cubic Ag3Te(111) slab [Pm-3m, #221], 9.8 Å thick layer / HSE06 (remark: doubtful: it includes the strain energy of another functional's geometry) / surface energy: 0.4 J/m²
trigonal Pt5S5Se3Te2 [P3m1, #156], neutral Pt-on-Se antisite defect (site 2 of 3), 45-atom supercell / r²SCAN+D3(BJ) / density of states within about 0.4 eV of the Fermi level: 0.263 states/eV per atom
tetragonal aluminum sulfide [I4_1md, #109], neutral missing S atom (2-fold site), S-rich case, periodic cell with 40 atoms / HSE06 / formation energy: 3.4 eV
C [P6/mmm], sheet, 1 layer / rev-vdW-DF2 (remark: doubtful) / work function: 4.4 eV [lab value: C (graphene): work function 4.79 eV (quasi-free-standing monolayer on SiC, hydrogen-intercalated)]
tetragonal ZnPd6Ta [P4/mmm, #123] / OFR2 / density of states within about 0.4 eV of the Fermi level: 0.499 states/eV per atom
NpB2 [P6/mmm], neutral B vacancy, 24-atom cell / LDA / density of states within about 0.4 eV of the Fermi level: 1.192 states/eV per atom / net spin moment of the cell: 0.002 μB / largest spin moment on one atom: 1.192 μB
rhombohedral AuPd2Ba(10-10) slab [R-3m, #166], 5.3 Å thick layer / r²SCAN+SOC (remark: doubtful) / work function: 3.4 eV
monoclinic CaSr2I6 [C2/m, #12] / vdW-DF2 / volume: 47 Å³ per atom
CaH2O2 [P-3m1], neutral Ca interstitial, 70-atom cell / PBEsol (remark: doubtful: the moment doesn't fit the electron count, so bands are partly filled on this k-mesh) / net spin moment of the cell: 0.896 μB / largest spin moment on one atom: 0.092 μB
trigonal Sn2PtSc6 [P31m, #157], neutral missing Sc atom (14-fold site), 27-atom supercell / HSE12s / density of states within about 0.4 eV of the Fermi level: 0.821 states/eV per atom
trigonal NiPt2Ti3Si3(11-20) slab [P3m1, #156], 8.1 Å thick layer / HSE06 / electron affinity: 3.8 eV
VRh2 [Pnma], (010) surface, 8.1 Å film / HSE06 (remark: doubtful: it includes the strain energy of another functional's geometry) / surface energy: 2.5 J/m²
monoclinic zirconium disulfide(100) slab [P2_1/m, #11], 19.2 Å thick layer / optB88-vdW / electron affinity: 5.1 eV
orthorhombic strontium orthostannate(110) slab [Cmce, #64], 13.0 Å thick layer / r²SCAN+D3(BJ) / surface energy: 1.5 J/m²
tetragonal Cu4Pd5W(110) slab [P4/mmm, #123], 7.9 Å thick layer / r²SCAN+SOC / work function: 4.8 eV
orthorhombic RhCr(100) slab [Cmmm, #65], 8.6 Å thick layer / PBEsol / surface energy: 3.1 J/m²
monoclinic potassium tetrabromozincate [P2_1/m, #11], Cu dopant on a Zn site, 12.5% Cu doping / HSE06 / lattice constant a: 7.463 Å / lattice constant b: 7.561 Å / lattice constant c: 9.164 Å / mean distance from the doped site to its 4 nearest neighbours: 2.401 Å / change in volume per atom: -0.364 %
monoclinic Zn2Ba3P4 [C2/m, #12], Ga dopant on a Zn site, 1 of 8 replaced / PET-OMat-S (machine-learned potential) / substitution energy: 0.3 eV
V4CrMn3 [P4/mmm], (110) surface, 10.1 Å film / GAM / density of states within about 0.2 eV of the Fermi level: 1.034 states/eV per atom
monoclinic GaMgAs(001) slab [C2, #5], 15.0 Å thick layer / PBEsol (remark: doubtful: the cells may differ in a second way, such as a distortion that only some of them made, so their differences needn't come from the stated change) / surface energy: 0.4 J/m²
trigonal ordered NiSe0.5S1.5 [P-3m1, #164] / HSE06+D3(BJ) / density of states within about 0.4 eV of the Fermi level: 0.284 states/eV per atom
SrMg4Zn [Pmma], Ag substituting for Mg (next to 6 Mg, 4 Sr and 2 Zn), 1 in 16 / OFR2 (remark: doubtful: it includes the strain energy of another functional's geometry) / substitution energy: 0.0 eV
ordered PdIn0.5Al0.5, (110) slab, thickness ~9 Å, Ga replacing the outermost Al atoms / rMS-RPBEl / work function: 4.4 eV
monoclinic ZnCu2SiO4 [C2/m, #12] / r²SCAN (remark: doubtful) / hole mass (harmonic mean over directions): 2.158 m_e